Computed values

Crystal, Space group, System, Method, Remark, Result
α-Al2O3, R-3c, "N on O's site next to Si on Al's site, charge +1, spin 1/2, about C1 symmetry", DD-PBE0 on HSE06 geometries, -, net unpaired spin on all aluminum atoms combined 0.02 electrons; net unpaired spin on all nitrogen atoms combined 0.83 electrons; net unpaired spin on all oxygen atoms combined 0.15 electrons; net unpaired spin on all silicon atoms combined 0.00 electrons
aluminium nitride (AlN), -, "complex formed by Li at the Al position and Li at the Al position, charge state -1, total spin 1/2, approximate point group C1", r2SCAN on HSE06 geometries, the ground state is unsure, net unpaired spin on all aluminum atoms combined 0.04 electrons; net unpaired spin on all lithium atoms combined 0.05 electrons; net unpaired spin on all nitrogen atoms combined 0.91 electrons